First-principles data

[ωB97M-V//r2SCAN+rVV10] NH3 adsorbed on GaN(0001), with OH on three in four of the top Ga atoms and H2O on the rest, coverage 0.95 per nm², intact (remark: not checked against measurements; the slab has an unscreened polarization field; the surface is metastable, as it has a lower form; at best metastable, as a reacted form is lower in r2SCAN+rVV10): adsorption energy (negative if bound) = -0.49 eV
[optB88-vdW//rev-vdW-DF2] Ru(cymene)(chd) adsorbed on Ru(0001) precovered with 5.0 H per nm², 1.59 nm² cell, chd: 1,3-cyclohexadiene, cymene: p-cymene (remark: the same calculation in rev-vdW-DF2 missed its lab check on clean surfaces; the search may have missed a lower arrangement of the layer): adsorption energy (negative if bound) = -1.67 eV, change in adsorption energy from the clean surface (positive if weaker) = 0.09 eV